DFT results

compound, space group, theory, result
AgSb3Te4, I4/mmm, OFR2, density of states within about 0.4 eV of the Fermi energy 0.477 states/eV per atom
ZnGePAs, Cc, r2SCAN+D3(BJ), E_f -0.25 eV/atom